Calculated properties

Formula & Space group & System & Functional & Result \\
\hline
M'-YTaO4 & P2/c & (010) surface, 16.3 Å film & PBEsol & average distance from each atom to its closest neighbor 1.965 angstrom; film thickness (nucleus to nucleus) 15.43 angstrom; shortest interatomic distance d$_{min}$ 1.845 angstrom \\
HfTiN2 & P4/nmm & (100) surface, 6.3 Å film & PBE & average distance from each atom to its closest neighbor 2.076 angstrom; film thickness (nucleus to nucleus) 4.627 angstrom; shortest interatomic distance d$_{min}$ 1.990 angstrom \\
Ca$_2$Ge$_2$Se$_3$Te$_3$(010) & No. 8 & 4.8-Å-thick slab & PBEsol & average distance from each atom to its closest neighbor 2.629 angstrom; film thickness (nucleus to nucleus) 3.475 angstrom; shortest interatomic distance d$_{min}$ 2.420 angstrom \\
NiCuAl$_2$(110) & No. 123 & 6.1-Å-thick slab & PBEsol & average distance from each atom to its closest neighbor 2.468 angstrom; film thickness (nucleus to nucleus) 4.274 angstrom; shortest interatomic distance d$_{min}$ 2.389 angstrom \\
AuPt & - & (110)-oriented film, ~8 Å thick, outermost Au replaced by Al & PBEsol & average distance from each atom to its closest neighbor 2.671 angstrom; thickness excluding van der Waals radii 5.770 angstrom; distance from a substituted site to the nearest host atom in the film 2.646 angstrom \\
PtNiSi2 & Pmc21 & (010) surface, 11.6 Å film & PBEsol & average distance from each atom to its closest neighbor 2.313 angstrom; film thickness (nucleus to nucleus) 10.26 angstrom; shortest interatomic distance d$_{min}$ 2.262 angstrom \\
TiTaAl$_4$(010) & No. 38 & 3.9-Å-thick slab & PBEsol & average distance from each atom to its closest neighbor 2.731 angstrom; film thickness (nucleus to nucleus) 2.091 angstrom; shortest interatomic distance d$_{min}$ 2.637 angstrom \\
Mo$_2$CoS$_4$(100) & No. 12 & 11.3-Å-thick slab & PBE & average distance from each atom to its closest neighbor 2.280 angstrom; film thickness (nucleus to nucleus) 10.29 angstrom; shortest interatomic distance d$_{min}$ 2.202 angstrom \\
β-ZrSi & Cmcm & (001) surface, 9.4 Å film & PBE & average distance from each atom to its closest neighbor 2.575 angstrom; film thickness (nucleus to nucleus) 7.702 angstrom; shortest interatomic distance d$_{min}$ 2.430 angstrom \\
TaMoN(100) & No. 129 & 7.7-Å-thick slab & PBE & average distance from each atom to its closest neighbor 2.116 angstrom; film thickness (nucleus to nucleus) 6.181 angstrom; shortest interatomic distance d$_{min}$ 1.996 angstrom \\
HfZr$_2$Ni$_3$Al$_3$(010) & No. 38 & 11.8-Å-thick slab & PBEsol & average distance from each atom to its closest neighbor 2.524 angstrom; film thickness (nucleus to nucleus) 10.45 angstrom; shortest interatomic distance d$_{min}$ 2.430 angstrom \\
germanium phosphide (GeP) & No. 12 & nanosheet, 3 layers thick & PBE+D3(BJ) & average distance from each atom to its closest neighbor 2.358 angstrom; thickness excluding van der Waals radii 16.85 angstrom; average spacing between adjacent layers 5.970 angstrom \\